Calculated properties

- NbVFe2Sb2 (Pm): r²SCAN net magnetization 0.0 Bohr magnetons per atom
- Nb₂Ni₂Sn (Cmmm, No. 65): r²SCAN color coordinate L* 79, a* coordinate in CIELAB color space 0.00, b* value 0.00, metric chroma C*ab 0.00
- HfMoMn4 (F-43m): r²SCAN free-carrier plasma energy without interband screening 1.69 eV, energy of the lowest-lying plasmon 17.68 eV, absorptance averaged over the solar spectrum in the opaque limit 42 %, fraction of daylight transmitted by a 10-nm-thick film 17 %, average imaginary part of the interband relative permittivity (800–2500 nm) 42
- Co₄Ga₄Y₃ (I-43m, No. 217): r²SCAN 4p orbital population per Ga atom (occupied states) 2.4, band center ε_4p − EF of occupied Ga states -2.56 eV